La7Nb24O72Y (space group Cm) | r²SCAN | formation energy: -3.11 eV/atom
Ga2Mn5Si (space group C2/m) | r²SCAN | formation energy: -0.18 eV/atom
MoSi (space group P4/nmm) | r²SCAN | formation energy: -0.37 eV/atom
SrAuSi3 (space group I4mm) | r²SCAN | formation energy: -0.38 eV/atom
RuTm3Zn2 (space group P-3m1) | r²SCAN | formation energy: -0.48 eV/atom
olivine-type Mg2Se4Si | r²SCAN | formation energy: -1.08 eV/atom
Ba2Pt4Ge5 (space group Cmcm) | r²SCAN | formation energy: -0.76 eV/atom
CuSbSr (space group P63/mmc) | r²SCAN | formation energy: -0.83 eV/atom
PdS32Ti15 (space group R3m) | r²SCAN | formation energy: -1.40 eV/atom
Al11GaHMg17 (space group P1), ISPIN = 1 | r²SCAN | formation energy: -0.01 eV/atom
Cu3La3Pd2 (space group P-62m) | r2SCAN+rVV10 | formation energy: -0.39 eV/atom
C2Sb2Ti3V (space group P3m1) | r²SCAN | formation energy: -0.68 eV/atom
CaO40Sn16Zn7 (space group Fmm2) | r2SCANh | formation energy: -1.78 eV/atom
Dy2MgZrO6 (space group P21/c) | r²SCAN | formation energy: -3.65 eV/atom
Au2La6N (space group P21/c) | r²SCAN | formation energy: -0.76 eV/atom
HfNZr (space group P3m1) | r²SCAN | formation energy: -1.36 eV/atom
AsCsPd (space group P21/c) | r²SCAN | formation energy: -0.55 eV/atom
MnZrO3 (space group R-3) | r2SCAN+U | formation energy: -3.05 eV/atom
Al3AuHf2 (space group R-3m) | r²SCAN | formation energy: -0.59 eV/atom
AgNY3 (space group Pnma) | r²SCAN | formation energy: -0.92 eV/atom
ZrAuZn2 (space group Cmcm) | r²SCAN | formation energy: -0.42 eV/atom
TbFe2GeN (space group Cmcm) | r²SCAN | formation energy: -0.75 eV/atom
S16ScW7 (space group P-6m2) | HSE06+D3 | formation energy: -0.89 eV/atom
GaMg3Pt4 (space group R3) | r²SCAN | formation energy: -0.76 eV/atom